First-principles data

1. bare amorphous InGaZnO4, surface Ga atom (bonded to 4 O; 2.5 Å below the surface's top heavy atom): r2SCAN ΔSCF on r2SCAN+rVV10 geometries (remark: its lab check passed, but had no case like this; one small patch, and a learned potential made the glass) E_B(Ga 2p3/2) − E_B(substrate Ga 2p3/2) -0.33 eV, Ga 2p3/2 XPS shift due to initial-state effects, measured from the substrate's own peak -0.59 eV, final-state component of the Ga 2p3/2 CLS (referenced to the substrate line) 0.26 eV